{"compound": "Hf3S3Se2Te", "space_group": "R3", "method": "HSEsol", "calculated smallest direct gap [eV]": 1.973}